Computed values

According to AM05, Sn5Si3 (space group Cm) (+2.25% shear strain between [010] and [001]) has a ΔE vs. the undeformed cell of 1.441 meV/atom and a shearing stress of 0.727 GPa.

According to rev-vdW-DF2, Pb3ZrHf2O9 (space group P4mm) has a ΔHf of -2.75 eV atom⁻¹.

According to rev-vdW-DF2, orthorhombic GeS (space group Pnma) (+3% biaxial strain in the (100) plane, other dimensions held) has an average nearest-neighbor distance of 2.446 Å, a shortest S–neighbor distance in the first coordination shell of 2.446 Å and a maximum first-shell bond length around sulfur of 2.485 Å.

According to DFT-PBE, NiAgIr2 (space group P4mm) has a DOS near EF (about ±0.2 eV) of 1.090 states/eV per atom, a mean Fermi velocity ⟨vF⟩ of 2.875 10⁵ m/s, an orientationally averaged unscreened plasma frequency of 4.784 eV, a basal-plane Drude plasma energy ħω_p of 4.956 eV, a Drude plasma frequency for light polarized along c of 4.419 eV and a mean ρ0 × λ over crystal directions of 7.659 10⁻¹⁶ Ω m².

According to MACE-MPA-0 (machine-learned potential), BeSO4 (space group F-43m) has a frequency of the lowest Γ-point optical mode (negative values denote imaginary frequencies) of -160.6 1/cm.

According to LAK, NbW3S8 (space group Pmm2) has a calculated bandgap energy of 0.00 eV.

According to PBE+U, CsMnAsO4 (space group Pnma) has a lattice parameter a of 9.585 Å, a b lattice parameter of 5.915 Å and a unit cell dimension c of 10.40 Å.

At the MACE-MPA-0 (machine-learned potential) level, KLaHfO4 (space group P4/nmm) shows an average volume per atom of 16.2 Å3/atom.